DFT results

Compound, Symmetry, Case, Theory, Remark, Result
NbW2C2, "R-3m, rhombohedral", -, r2SCAN+SOC, -, formation energy per atom -0.25 eV atom⁻¹
As4SO3, "P1, triclinic", -, r2SCAN+D3(BJ), -, volume 18.7 A^3/atom
Rb3Cr3Te5S, "Cm, monoclinic", -, PET-OMat-S (machine-learned potential), -, incompressibility 34 GPa
PbCdSTe, R3m, -, DFT-PBEsol, -, formation energy per atom -0.37 eV atom⁻¹
In3Ga2As4Sb, R3m, at 1.5 GPa, DFT-PBEsol, -, lowest zone-center optical phonon frequency (negative if imaginary) 25.42 1/cm
ZnRh2In, "Fm-3m, cubic", -, DFT-PBEsol, -, volume 14.7 A^3/atom
GaB3N4, "Cm, monoclinic", -, DFT-PBEsol, -, "directional harmonic mean hole mass ⟨1/mh*⟩⁻¹ 0.854 m₀; G_VRH 213.8 GPa; Hill-averaged Young's modulus 519.3 GPa; Γ-point frequency of the computational cell's topmost phonon branch 1056 1/cm; E_mix (ref. GaN and BN, both P63mc) 316.2 meV atom⁻¹; isotropic Poisson ratio (VRH) 0.214"
ordered Cd0.25Zn0.75S0.75Se0.25, "R3m, rhombohedral", shear strain of +4.5% between the [0001] and [11-20] directions, hybrid DFT (HSE06), -, theoretical band-gap energy 2.30 eV
InAl4N2P3, "R3m, rhombohedral", -, BLYP, -, theoretical band-gap energy 0.00 eV
HfZr2Al, I4/mmm, -, DFT-PBEsol, without LO-TO splitting, highest phonon wavenumber at q = 0 (without LO–TO splitting) 260 1/cm
HfPt2, "I4/mmm, tetragonal", -, DFT-PBEsol, -, incompressibility 215 GPa
Ba2TiSnO6, "Amm2, orthorhombic", -, DD-PBE0, -, theoretical band-gap energy 4.11 eV
Al3InO4, Amm2, -, DFT-PBEsol, -, me* 0.99 m₀
Ti3Si, "I4/mmm, tetragonal", with the lattice vectors of Ti3Ge, DFT-PBEsol, -, density of states within about 0.2 eV of the Fermi energy 0.952 states/eV per atom; mean magnitude of the group velocity on the Fermi surface 2.526 10⁵ m/s; intraband plasma frequency ωp (isotropic average) 3.579 eV; ab-plane unscreened plasma frequency 3.800 eV; Drude plasma energy ħω_p along the c axis 3.088 eV; ⟨ρλ⟩ (orientational average) 12.63 10⁻¹⁶ Ω m²
MgTaN2, R-3m, -, hybrid DFT (HSE06), doubtful: it includes the strain energy of another functional's geometry, formation energy per atom -1.13 eV atom⁻¹
AlB2PAs2, Imm2, +2.4% uniaxial strain along [010], DFT (r2SCAN), -, largest Al–ligand distance in the first coordination shell 2.455 Å; mean transverse normal strain -0.445 %